Simulation summary

At the r²SCAN level, a hydrogen-for-nitrogen substitution (H_N) in gallium aluminum nitride GaAl7N8 [#8] (an ordered alloy, on the 4b site with 3 Al + 1 Ga neighbours at a mean 1.90 Å) shows a distance from the H atom to its nearest neighbour, Ga (charge +2) of 2.02 Å, a displacement of the H atom from the lattice site (charge +2) of 0.13 Å, a distance from the H atom to its nearest neighbour, Al (charge 0) of 1.66 Å, a displacement of the H atom from the lattice site (charge 0) of 1.11 Å, a distance from the H atom to its nearest neighbour, Al (charge -1) of 1.71 Å and a displacement of the H atom from the lattice site (charge -1) of 1.13 Å. At the HSE06 level, a hydrogen-for-oxygen substitution (H_O) in α-Ga2O3 [#167] shows a distance from the H atom to its nearest neighbour, Ga (charge +1) of 1.87 Å and a displacement of the H atom from the lattice site (charge +1) of 0.25 Å. According to r²SCAN, a hydrogen-for-phosphorus substitution (H_P) in zinc-blende GaP has a distance from the H atom to its nearest neighbour, Ga (charge +2) of 1.63 Å, a displacement of the H atom from the lattice site (charge +2) of 0.71 Å, a distance from the H atom to its nearest neighbour, Ga (charge 0) of 1.56 Å, a displacement of the H atom from the lattice site (charge 0) of 0.96 Å, a distance from the H atom to its nearest neighbour, Ga (charge -1) of 1.77 Å and a displacement of the H atom from the lattice site (charge -1) of 1.18 Å.